Simulation summary

PET-OMAD-S (machine-learned potential) predicts that W14TaMo [I-42m] has a bulk modulus of 294 GPa. GGA-PBE gives CoPt2Ni [Pmmm] a bulk modulus of 221 GPa. MACE-MPA-0 (machine-learned potential) gives ordered ScIn0.5Ga0.5Al2O6 [P1] a bulk modulus of 155 GPa. PET-OMat-S (machine-learned potential) predicts that AgCuAl3 [P3m1] has a bulk modulus of 88 GPa. PET-OMat-S (machine-learned potential) gives AuCuSnBi [P3m1] a bulk modulus of 70 GPa. CHGNet 0.3.0 (machine-learned potential) gives TiFe2Ni3O8 [C2/m] a bulk modulus of 124 GPa. PET-MAD-S 1.6 (machine-learned potential) predicts that ordered Hf0.125Zr0.875N [C2/m] has a bulk modulus of 208 GPa. PET-OMat-S (machine-learned potential) gives VW2N3 [Amm2] a bulk modulus of 361 GPa. PET-OMAD-S+D3(BJ) (machine-learned potential) gives W2MoS3Se3 [Cm] a bulk modulus of 74 GPa. MACE-MPA-0 (machine-learned potential) gives ordered RuP0.5As0.5 [Pmc2_1] a bulk modulus of 164 GPa. PET-OMat-S (machine-learned potential) gives Ta3Pb3SeS5 [P31m] a bulk modulus of 62 GPa. SevenNet-0 (machine-learned potential) predicts that GdGaO3 [C2/m] has a bulk modulus of 137 GPa. GGA-PBE gives TiWC [P3m1] a bulk modulus of 241 GPa. PET-OMAD-S (machine-learned potential) gives In5GaP3As3 [Cm] a bulk modulus of 60 GPa. PET-OMAD-S (machine-learned potential) gives Ba3Pd6P3SbAs2 [Cm] a bulk modulus of 59 GPa. MACE-MPA-0 (machine-learned potential) predicts that Al5P3Sb2 [C2] has a bulk modulus of 77 GPa.